DFT results

## Ca₂IrGaO₆ (space group C2/m, #12)
r²SCAN results
density of states within about 0.2 eV of the Fermi energy: 0.377 states/eV per atom
spin polarisation of the electronic states near the Fermi level: -98.38 %
largest local magnetic moment (spin contribution): 1.114 Bohr magnetons

## Zr₃Ru₃Ge₂Si (space group P-62m, #189)
GGA-PBEsol results
density of states within about 0.2 eV of the Fermi energy: 0.455 states/eV per atom

## TiNi₂Pt (space group P4/mmm, #123), biaxially strained by -1.5% in the (001) plane
PET-MAD-S 1.6 (machine-learned potential) results
volume: 12.5 Å^3/atom

## MgTaRu₂ (space group P4/mmm, #123)
SevenNet-0 (machine-learned potential) results
volume: 15.9 Å^3/atom

## tripotassium hexafluorogallate (space group I4/m, #87)
r2SCAN0 results
computed energy gap: 9.53 eV

## LiNiO₆I (space group P312, #149)
PBEsol+U results
remark: without LO-TO splitting
ω_max(Γ): 692 cm⁻¹

## CaAgGe (space group P6₃/mmc, #194)
PET-OMat-S (machine-learned potential) results
arithmetic mean of the Voigt and Reuss shear moduli: 28.39 GPa
isotropic Young's modulus in the Voigt–Reuss–Hill (VRH) scheme: 71.38 GPa
elastic stiffness coefficient c11: 122.0 GPa
elastic stiffness coefficient c12: 34.48 GPa
elastic stiffness coefficient c13: 35.45 GPa
elastic stiffness coefficient c33: 44.04 GPa

## In₃GaPAs₃ (space group Cm, #8)
SevenNet-0 (machine-learned potential) results
volume: 27.2 Å^3/atom

## Ba₂P₂O₅ (space group P4/mmm, #123), in the Ba₂V₂O₅ lattice
GGA-PBEsol results
density of states within about 0.2 eV of the Fermi energy: 0.118 states/eV per atom

## Er2Zr2O7 (space group C2/m)
GGA-PBEsol results
largest local magnetic moment (spin contribution): 2.867 Bohr magnetons

## ZrSnSe2Te2 (space group P-3m1)
HSE06+D3(BJ) results
computed energy gap: 0.00 eV

## LaAu₄Ga₃ (space group P4/mmm, #123)
HISS results
remark: without LO-TO splitting
ω_max(Γ): 227 cm⁻¹